First-principles data

At the SOGGA level, Ca3AlO (#221) (under uniaxial strain of -1% in the [110] direction) (remark: doubtful: the k-mesh, or the interpolation on it, may be too coarse; without LO-TO splitting) shows a highest-frequency Γ mode without LO–TO splitting of 293 cm^-1. According to DFT-HSE06, chalcopyrite ZnGeAs2 (I-42d) has an E_form of -0.24 eV atom⁻¹. When it is measured, the formation enthalpy is -73.2 kJ/mol.